Computed values

Ag2GeO3 (silver metagermanate) [P-1] by r²SCAN -> bulk elastic modulus 73 GPa
FeAsSe [P21/c] by r²SCAN -> bulk elastic modulus 136 GPa
InGa3N4 [Pmn21] by r²SCAN -> bulk elastic modulus 180 GPa
Mo4ReSi3 [I4/mcm] by r²SCAN -> bulk elastic modulus 268 GPa